Computed values

According to DD-PBE0 on HSE06 geometries, W substituting for In next to a vacancy on the Zn sublattice (W_{In}–V_{Zn}) in GaInO₄Zn in P2/m, #10 (Ga and Zn ordered in rows, charge +2, spin 1/2, on the In site with 6 O at a mean 2.19 Å, about C1 symmetry, nucleus: W with 7 O at 1.80 to 2.38 Å, part of the defect, 4.26 Å from the atom with the most spin) (remark: transition-metal guests' couplings missed their lab check; not fully relaxed; the PAW potential made test molecules' isotropic parts too large; the isotropic part lacks core polarization) has an isotropic component of the ¹⁸³W hyperfine interaction of -0.08 MHz.
At the DD-PBE0 on HSE06 geometries level, the W interstitial (Wᵢ) in monoclinic HfO₂ (charge -3, spin 1/2, about C1 symmetry, nucleus: W with 4 O at 2.09 to 2.23 Å and 6 Hf at 2.57 to 2.75 Å, part of the defect and with the most spin) (remark: transition-metal guests' couplings missed their lab check; this charge is never the stable one; much of the isotropic part may be the PAW potential's error; the PAW potential made test molecules' isotropic parts too large; the orbital term is left out, and may be large; the isotropic part lacks core polarization) shows an isotropic component of the ¹⁸³W hyperfine interaction of 352 MHz.